Simulation summary

crystal & space group & system & functional & remark & result \\
\hline
P21/c monoclinic Hf₀.₅Zr₀.₅O₂ with 6.25% Gd and 3.12% Ge cation-site substitution and 1.56% compensating O-site vacancies & - & stress-free, one quasi-random Zr15Hf14Gd2GeO63 cell & DFT-HSE06 & not checked against measurements & shortest edge of the pseudocubic cell 5.173 Å; middle edge of the pseudocubic cell 5.200 Å; longest edge of the pseudocubic cell 5.334 Å \\
Mo(110)-(2×1)-O (θ = 1/2, 3-fold hollow sites) & - & N atom (bonded to 2 C and Zr, and to Mo of the surface; one of 3 alike) of intact adsorbed ZrCp(NMe2)3, coverage 0.89 per nm² & r2SCAN ΔSCF on r2SCAN+rVV10 geometries & not checked against measurements; at best metastable, as a reacted form is lower & core-level N 1s binding-energy shift (relative to N bonded to 2 C and Zr in gaseous ZrCp(NMe2)3, a mean over 3 such atoms, after adding the adsorbate-free surface's work function) 0.19 eV; initial-state part of the N 1s shift (relative to N bonded to 2 C and Zr in gaseous ZrCp(NMe2)3, a mean over 3 such atoms, after adding the adsorbate-free surface's work function) 2.46 eV; final-state (screening) part of the N 1s shift (relative to N bonded to 2 C and Zr in gaseous ZrCp(NMe2)3, a mean over 3 such atoms, after adding the adsorbate-free surface's work function) -2.27 eV \\
bare TiN(100) surface & - & I atom (bonded to Ti of the surface) of reacted HI (split into I (on Ti) and H (on Ti)), coverage 0.86 per nm² & r2SCAN on r2SCAN+rVV10 geometries & other products may be lower & Bader charge of I (ground state) -0.65 e; Bader charge of I (with the core hole, counting its charge) -0.01 e; adsorbate's gain of Bader electrons with the core hole (which overstates the charge transfer) 0.36 \\
amorphous oxide with a metal composition of In:Ga:Zn = 1:4:1 & - & 12 In atoms, defect-free, quenched sample 5 & DFT-r2SCAN & not checked against measurements; a learned potential made the glass & standard deviation over atoms of the initial-state In 1s shift 0.36 eV; lowest initial-state In 1s binding-energy shift (relative to their mean) -0.55 eV; highest initial-state In 1s binding-energy shift (relative to their mean) 0.52 eV \\
dissociation of adsorbed (CH₃)₃CNH₂ into CH₃C(CH₂)(CH₃)NH₂* and H* on Ru(0001) bearing 1.3 1,5-cyclooctadiene per nm² & - & 1.59 nm² cell, cod: 1,5-cyclooctadiene & optB88-vdW//rev-vdW-DF2 & the same calculation in rev-vdW-DF2 missed its lab check on clean surfaces' barriers; any barrier to entering the layer is left out & energy of the transition state relative to the gas-phase reactant -0.44 eV \\
zincblende ZnS & F-43m, no. 216 & substitutional B impurity at the Zn site, using elemental reference phases for the atomic chemical potentials & r2SCAN with HSE06 band edges & not checked against measurements & formation energy with Fermi level in mid gap 2.35 eV; most stable charge with Fermi level in mid gap 1 e \\
BPSG oxide with atomic ratios B/Si = 3/14 and P/Si = 2/14 (simulation cell Si₂₈B₆P₄O₇₅) & - & reaction B-O + H2S → B-SH + H-O of one molecule with one B-O bond, at one 1.38 Å bond picked as typical, with the attacked B bonded to 3 O, and the leaving O to 1 B and 1 P at an angle of 142° to the bond & rev-vdW-DF2 on r2SCAN+rVV10 geometries & the same calculation in r2SCAN+rVV10 missed its lab check on reaction energies; the glass is a bond-switching model & reaction energy (from the free gas and the empty glass, negative if favourable) 0.90 eV \\
wurtzite CdS (P63mc) with Ga on 2.78% of the Cd sites (5.5×10²⁰ cm⁻³) & - & periodic array of neutral dopants, at the undoped r2SCAN+rVV10 lattice, no spin-orbit coupling & DFT-r2SCAN & not checked against measurements & calculated band gap of the undoped host 1.661 eV \\
isolated Ni adatom on Pd(111) at an A step (square microfacet) & - & - & DFT-PBEsol & - & distance to the nearest Pd atom (at the step's foot) 2.41 Å; Bader charge (at the step's foot) 0.28 e; magnitude of its Hirshfeld spin moment (at the step's foot) 1.05 μB \\
CH3CH2CH adsorbed on Al-terminated D023-ZrAl3(110) & - & - & RPBE//rev-vdW-DF2 & the same calculation in rev-vdW-DF2 missed its lab check & formation energy (against CH4(g) and H2(g)) 2.45 eV \\
the gas-phase protolysis ScBrF2 + HF → ScF3 + HBr & - & - & ωB97M-V//ωB97X-D3(BJ) & this method missed its lab check on transition metals' reaction enthalpies & reaction enthalpy at 298 K -15.7 kJ/mol; Gibbs energy of reaction at 100 °C and 1 bar -13.7 kJ/mol; Gibbs energy of reaction at 200 °C and 1 bar -13.3 kJ/mol; Gibbs energy of reaction at 300 °C and 1 bar -12.9 kJ/mol; Gibbs energy of reaction at 400 °C and 1 bar -12.5 kJ/mol \\
elementary reaction Si₂Cl₆* → SiCl₂SiCl₃* + Cl* on the Si-terminated (111) surface of C54-phase TiSi₂ at a preadsorbed F coverage of 13.2 nm⁻² & - & 1.36 nm² cell & rev-vdW-DF2 & this method missed its lab check on clean surfaces' barriers; the surface itself rearranges; the layer rearranges into a lower form than its reference; the layer has a lower arrangement that the search missed; counts from the reactant's rearranged layer; the top may be too high, as its layer is in a higher form than the reactant's; the search may have missed a lower arrangement of the layer; may include a further rebuilding of the surface; the layer is metastable; the barrier may be too low, as DFT didn't follow the whole path & activation barrier from the adsorbed reactant 1.27 eV \\
w-aluminium nitride & - & (Y_Al–O_N) defect complex, charge -1, C1 but nearly Cs symmetry, atom: the defect's O, with 3 Al and 1 Y as neighbours & RPBE at r2SCAN's lattice & - & single-atom (Einstein) wavenumber (stiffest axis, with all other atoms held) 738 cm-1 \\
V_N–H pair near the Al₂O₃/Al₀.₂₅Ga₀.₇₅N(0001) heterointerface & - & 1.5 Å into the Al0.25Ga0.75N from interface 1, the Ga face, (0001), of Al0.25Ga0.75N against Al2O3 & DFT-HSE06 & one site in one model; the passivant doesn't stay bonded at the defect; its depth differs with its charge; this method missed its lab check & isotropic Ga-69 hyperfine coupling of the atom with the most spin (charge state +3) 2212.9 MHz \\
zinc-blende boron nitride & - & Ti_B center, charge -1, spin 1, about Td symmetry, nucleus: Ti with 4 N at 1.89 Å, part of the defect and with the most spin & DD-PBE0 on HSE06 geometries & transition-metal guests' couplings missed their lab check; much of the isotropic part may be the PAW potential's error; the orbital term is left out, and may be large & isotropic ⁴⁷Ti hyperfine coupling a 30.5 MHz \\
pre-reaction complex of the gas-phase protolysis WBr₅ + (CH₃)₂NNH₂ → W(CH₃N(CH₃)NH)Br₄ + HBr & - & doublet & PW6B95-D3(BJ)//ωB97X-D3(BJ) & not checked against measurements; strong spin-orbit coupling is left out & enthalpy at 298 K relative to the separated reactants -109.3 kJ/mol \\